[r2SCAN on r2SCAN+rVV10 geometries] a free-standing (011) film of 3 cation layers cut from polar orthorhombic (Pca21) HfO2, polar axis c, bare, faces named by its polarization as cut (remark: not checked against measurements): E_rel of the parent crystal (reference: bulk monoclinic P21/c) = 61.7 meV per cation
[transition-state theory on ωB97M-V//r2SCAN+rVV10] NH2/NH-terminated amorphous Si3N4 (4.3 NH2/nm², 4.3 NH/nm²), reaction [C6H5S]* + Ru(tmm)(CO)3 → [C6H5S]Ru(tmm)(CO)2* + CO (Ru(tmm)(CO)3 = tricarbonyl(trimethylenemethane)ruthenium) at a full inhibitor layer of benzenethiol (bound by PhSH + NH2* → C6H5S* + NH3; 3.4 per nm²), 1.16 nm² cell, gas at 10 Pa (remark: not checked against measurements; a higher saddle may lie on the way; an unconfirmed saddle; its edge-sharing tetrahedra may be unusually reactive; one patch of a glass that a learned potential made; the slab has a lower form; with estimated vibrations): common logarithm of the net per-site reaction rate in s⁻¹ at 150 °C, competition from other reactions ignored = -30.0, common logarithm of the net per-site reaction rate in s⁻¹ at 250 °C, competition from other reactions ignored = -24.3, common logarithm of the net per-site reaction rate in s⁻¹ at 350 °C, competition from other reactions ignored = -20.4
[r2SCAN+rVV10] InF3 bulk in R-3c, etch reaction InF3(s) + 3 Hhfac(g) → In(hfac)3(g) + 3 HF(g): energy change of the overall reaction per etched atom = 1.62 eV
[r2SCAN meta-GGA] amorphous indium gallium zinc oxide (In:Ga:Zn = 2:3:1 in atomic ratio) with interstitial fluorine, charge -1, as a fluoride ion, with F bonded to Ga at 2.08 Å, In at 2.12 Å (remark: a learned potential made the glass): maximum harmonic wavenumber ν̃_max of the defect atoms, host held fixed = 388 cm-1, net atomic charge of that F from Bader analysis = -0.80 e
[r2SCAN meta-GGA] amorphous oxide with a metal composition of In:Ga:Zn = 5:1:3, O atom (bonded to 4 In; 3.21 Å from the defect) at an O vacancy (charge +2; the missing O was bonded to 2 In and 1 Zn; nearest metals Zn at 2.0 Å, In at 2.4 Å, In at 2.5 Å, In at 3.4 Å and In at 3.5 Å) (remark: not checked against measurements; a learned potential made the glass; without the cell's charged background, about 0.2 eV higher per unit of positive charge; with the core hole its sign may differ): initial-state O 1s binding energy relative to the average for oxygen in the defect-free film = -0.17 eV, initial-state oxygen 1s core-electron binding energy minus that of the same atom without the defect = 0.02 eV
[transition-state theory on ωB97M-V//r2SCAN+rVV10] OH-terminated a-SiO2 (4.1 groups/nm²) following O–H* + Ru(tmm)(CO)3(g) → O–Ru(CO)3(tmm·H)*, reaction Ru(CO)3(tmm·H)* + H2 → RuH(CO)3* + tmm·H2, 1.45 nm² cell, gas at 10 Pa (remark: not checked against measurements; one patch of a glass that a learned potential made; the slab has a lower form): Arrhenius activation energy at 250 °C, relative to the adsorbed state = 1.21 eV, log10 of the rate constant from the adsorbed state in s⁻¹ at 250 °C = 0.3, lg(k_rev/s⁻¹), T = 250 °C = 4.6, Ea,des of the gaseous product at 250 °C (Arrhenius) = 0.41 eV, common logarithm of k_des in s⁻¹ for the volatile product at 250 °C = 12.0, base-10 logarithm of the reactive sticking coefficient, 250 °C = -12.8
[RPBE//r2SCAN+rVV10] W (110), bare, reaction Ru(dmpd)2 → Ru(dmpd)* + dmpd* (Ru(dmpd)2 = bis(2,4-dimethylpentadienyl)ruthenium), 1.13 nm² cell (remark: not checked against measurements): final-state energy with products adsorbed, relative to reactants at infinite separation = -2.04 eV
[HSE06 on r2SCAN geometries] amorphous oxide with a metal composition of In:Ga:Zn = 1:2:1, O atom (bonded to 2 Ga and 1 Zn; 2.57 Å from the defect) at interstitial H (charge +1; as a hydroxyl; nearest metals Zn at 2.4 Å, In at 2.6 Å, In at 2.6 Å, Ga at 2.9 Å and Ga at 3.0 Å) (remark: such values missed their lab check; a learned potential made the glass): ¹⁷O NMR quadrupolar coupling parameter C_Q = 5.13 MHz